Calculated properties

Mn3Fe4 in R-3m by PET-OMat-S (machine-learned potential) => shear modulus (Hill average) 77.32 GPa, Young's modulus (Hill average) 205.5 GPa, elastic constant C11 334.5 GPa, elastic constant C12 145.1 GPa, elastic constant C13 118.7 GPa, elastic constant C33 365.7 GPa